Compound, Case, Functional, Remark, Reaction energy of the ligand's uptake [eV]
"fluorinated m-HfO2(-111), F areal density 18.3 × 10¹⁴ cm⁻²", "reaction Hf(OCH3)2* + F* + Si(CH3)3(OCH3)(g) → Hf(OCH3)3* + SiF(CH3)3(g) at a top Hf atom (originally bonded to already come out onto the surface, 6.3 Å from its site, and has 6 F), for a reconstructed variant of the surface, lateral cell area 1.31 nm²", HSE06-D3(BJ)//r2SCAN+rVV10, "not checked against measurements; includes a rearrangement of the surface; the surface has many rebuilt forms, and lower ones may exist; the surface is metastable, as it has a lower form", -0.35
(0001) LaF3 surface, "reaction LaCl2* + F* + SiCl4(g) → LaCl3* + SiFCl3(g) at a top La atom (originally bonded to 9 F), 1.33 nm² supercell", ωB97M-V//r2SCAN+rVV10, not checked against measurements, -0.70